crystal & space group & method & remark & ΔE$_f$ [eV/atom] \\
\hline
Ta2GaC MAX phase & P63/mmc & r2SCAN & - & -0.60 \\
GaAlZnSe$_4$ & I$\bar{4}$ & PBEsol & - & -0.70 \\
NbWC$_2$ & Amm2 & AM05 & doubtful: it includes the strain energy of another functional's geometry & -0.19 \\
TlPt$_3$ & Pm$\bar{3}$m & r2SCAN & - & -0.05 \\